Calculated properties

pyrochlore yttrium pyrogermanate in Fd-3m, cubic, yttrium antisite on the germanium site, in the growth that favours it most by r2SCAN with HSE06 band edges (remark: further charges may be stable) -> defect formation energy at the valence band maximum (q = +1) 3.47 eV, defect formation energy at the valence band maximum (q = 0) 3.14 eV, defect formation energy at the valence band maximum (q = -1) 4.42 eV
Sn0.485Zr0.515Se2 in P-3m1, random alloy by r2SCAN+rVV10 -> volume 26.2 A^3/atom
(10-1) double perovskite lanthanum zinc titanate surface, top layer O, then O and O, from the bulk band edges by r²SCAN -> valence band maximum below the vacuum level 5.85 eV
LiBaAs in P-6m2, self-trapped hole by r2SCAN+rVV10 (remark: no self-trapped carrier was found) -> self-trapping energy EST 0.00 eV
IrMgLa4 in F-43m, cubic, neutral magnesium-site vacancy, Mg-rich by r²SCAN -> formation energy of the unrelaxed defect 1.47 eV, change in total magnetic moment 0.0 Bohr magnetons
(001) barium tetrafluoroborate surface in C2/m, monoclinic, top layer 2 F, then B, from the bulk band edges by r²SCAN -> CBM depth below vacuum 1.16 eV
YAl0.375Ti0.625O3 in Pnma, orthorhombic, disordered solid solution by r2SCAN+U -> enthalpy of formation -3.63 eV/atom
(103) Fe2YGe2 surface in I4/mmm, tetragonal, top layer Fe, then Ge by r²SCAN -> isotropic part of the surface stress tensor (positive for tension) 0.7 N/m
ZnBeSi2P4 in I-4, tetragonal, lithium-for-zinc substitution by DD-RSH-CAM -> (−1/0) acceptor level above the valence band 0.07 eV, (−1/0) acceptor level below the conduction band 1.94 eV
Sc6RhTe2 in P-62m, (11-20) surface, ending in Sc over 2 Sc by r²SCAN -> E_vac − EF 3.19 eV
calcium indium sulfide in Cccm, orthorhombic, tin-for-indium substitution, in the growth that favours it most by r2SCAN with HSE06 band edges -> defect formation energy at mid-gap 0.20 eV
(100) In2HgCu2S5 surface in Cm, monoclinic, top layer a half layer of HgS, then CuS by r²SCAN -> E_vac − EF 5.75 eV
IGZO in P2/m, monoclinic, complex formed by a lithium-for-zinc substitution and an indium-site vacancy, an ordered alloy by HSE (remark: Li_Zn–v_In can rearrange into a lower defect) -> pairing energy (positive means attraction) for Li_{Zn}[−1] + V_{In}[−2] → (Li_{Zn}–V_{In})[−3] -0.18 eV
low quartz (silica), complex formed by a zirconium-for-silicon substitution and an oxygen-site vacancy by PBE0 (remark: Zr_Si–v_O(+2) may not be converged) -> pairing energy (positive means attraction) for Zr_{Si}[0] + V_{O}[+2] → (Zr_{Si}–V_{O})[+2] 1.74 eV
Sn0.5Ge0.5Se in Pnma, orthorhombic, disordered solid solution by HSE -> computed VBM–CBM gap 1.24 eV
BaSr5Te6 in C2/m, (10-1) surface, ending in BaSr5Te6 over BaSr5Te6, from the bulk band edges by r2SCAN+rVV10 -> CBM depth below vacuum 2.61 eV
BaCaMgAsP in Cmc21, As vacancy, in the growth that favours it most by r2SCAN+rVV10 with HSE06 band edges (remark: further charges may be stable) -> defect formation energy at mid-gap 0.66 eV
alpha-Cu2BaSe2, lanthanum-for-barium substitution, in the growth that favours it most by r2SCAN with HSE06 band edges (remark: further charges may be stable) -> defect formation energy at the valence band maximum (q = +1) 0.38 eV, defect formation energy at the valence band maximum (q = -1) 4.14 eV
In3Ru in P4_2/mnm, tetragonal, tin-for-indium substitution, site 8j at 0.34 0.34 0.26, in the growth that favours it most by r2SCAN with HSE06 band edges -> defect formation energy at the valence band maximum (q = +1) -0.34 eV, defect formation energy at the valence band maximum (q = 0) 0.20 eV
(0001) tetratin triphosphide surface in R-3m, rhombohedral, top layer Sn, then P by r²SCAN -> isotropic part of the surface stress tensor (positive for tension) 1.5 N/m
Mg4Te3S in Pmn21, (010) surface, ending in Mg over Te, from the bulk band edges by r2SCAN+rVV10 -> CBM depth below vacuum 3.08 eV
Mg3Ba2F10 in C2/m, monoclinic, barium-site vacancy, site 4i at 0.11 0 0.72, in the growth that favours it most by r2SCAN with HSE06 band edges (remark: further charges may be stable) -> defect formation energy at mid-gap -2.28 eV
Fe6GaGe in P4/mmm, (100) surface, ending in 4 Fe over Fe2GaGe by r²SCAN -> E_vac − EF 4.67 eV
(001) Rh2O3(II)-type ferric oxide surface, top layer a half layer of O, then O and Fe by r2SCAN+U -> surface relaxation Δz of the outer O atoms (relative to the slab center, outward positive) 0.01 Å